Simulation summary

C22H18Cl2N2Pd in P-1 (at 2 GPa) was studied in r2SCAN+D3(BJ), where its longest distance from Pd to its first shell of neighbours equals 2.011 Å and its change in volume equals -10.15 %.
monoclinic Sn3Pd8 in C2/m (+1.5% [100] uniaxial strain) was studied in DFT-r2SCAN, where its longest distance from Pd to its first shell of neighbours equals 2.971 Å and its mean transverse strain equals -0.669 %.
Within DFT-r2SCAN, triclinic AlPdAg5 in P1 (at 8 GPa) is found to have a longest distance from Pd to its first shell of neighbours of 2.934 Å and a change in volume of -5.708 %.
monoclinic Pt4Pd in C2/m (+0.5% [010] uniaxial strain) was studied in DFT-r2SCAN, where its longest distance from Pd to its first shell of neighbours equals 2.794 Å and its mean transverse strain equals -0.202 %.
monoclinic PdSe2 (palladium diselenide) in P21/c ((010) in-plane biaxial strain of -2%) was studied in rVV10, where its longest distance from Pd to its first shell of neighbours equals 2.526 Å and its strain normal to the (010) plane equals 1.005 %.
Within r2SCAN+D3(BJ), PdAgBr6 in C2/m (+0.5% biaxial strain in the (001) plane) is found to have a longest distance from Pd to its first shell of neighbours of 2.511 Å and a strain normal to the (001) plane of -0.207 %.
Within DFT-r2SCAN, orthorhombic NiPd6Co2 in Fmmm ((001) in-plane biaxial strain of -1.5%) is found to have a longest distance from Pd to its first shell of neighbours of 2.833 Å and a strain normal to the (001) plane of 1.912 %.
NbPd2 in Immm (+2% uniaxial strain along [100]) was studied in DFT-r2SCAN, where its longest distance from Pd to its first shell of neighbours equals 2.888 Å and its mean transverse strain equals -0.664 %.
monoclinic Pd8SbP2 in C2/m ((100) in-plane biaxial strain of +1.5%) was studied in DFT-r2SCAN, where its longest distance from Pd to its first shell of neighbours equals 2.504 Å and its strain normal to the (100) plane equals -1.504 %.
orthorhombic Ni2PdRuB2 in Fmm2 ((010) in-plane biaxial strain of -1.6%) was studied in DFT-r2SCAN, where its longest distance from Pd to its first shell of neighbours equals 2.811 Å and its strain normal to the (010) plane equals 1.438 %.
monoclinic PbSnPd4YMg in C2/m (at 20 GPa) was studied in DFT-r2SCAN, where its longest distance from Pd to its first shell of neighbours equals 3.371 Å and its change in volume equals -12.18 %.
orthorhombic Pd2CaSrO6 in Amm2 (-2.4% [010] uniaxial strain) was studied in DFT-r2SCAN, where its longest distance from Pd to its first shell of neighbours equals 2.039 Å and its mean transverse strain equals 0.586 %.